{"formula": "freestanding (112̄0)-oriented film of wurtzite GaN (P63mc, 7 cation layers thick)", "case": "bare", "xc": "one-shot HSE06 on r²SCAN+rVV10 orbitals and geometries", "remark": "this method missed its lab check; the k-mesh can miss a band edge", "ionisation energy (from the bulk band edge, mean of both faces) [eV]": 6.67}